Computed values

When HfK2Se2SnTe2 in P2/m is calculated with DFT-LDA (remark: doubtful: it includes the strain energy of another functional's geometry), the enthalpy of mixing ΔH_mix from the P2/m end members K2SnHfSe4 and K2SnHfTe4 is 28.90 meV per atom.